## scandium sesquioxide (Sc2O3) (P6_3/mmc), in the unit cell of In2O3
PBEsol results
calculated lowest direct bandgap: 3.011 eV
measured: unstrained Sc2O3 (bixbyite, Ia-3): band gap 6.3 eV

## ordered In0.5Al0.5P (R3m)
HSE06 results
calculated lowest direct bandgap: 2.267 eV
measured: In0.5Al0.5P (alloy, F-43m): smallest direct gap 2.61 eV (film, 6e+17 carriers per cm³, p-type cladding layer in laser structure, photoreflectance)

## ordered In0.5Al0.5P0.5Sb0.5 (P-4m2)
M06-SX results
calculated lowest direct bandgap: 0.887 eV

## CsRbLi4BiSb (Pmm2)
PBEsol results
calculated lowest direct bandgap: 0.504 eV